1. acetylacetone (enol) adsorbed on Si0.5Ge0.5(100)-(2×1), with one Cl on each dimer atom, coverage 0.82 per nm², intact: r²SCAN+rVV10 (remark: one random arrangement of the alloy) min. nonbonded d(C···Cl), C in adsorbate, Cl in surface 3.19 Å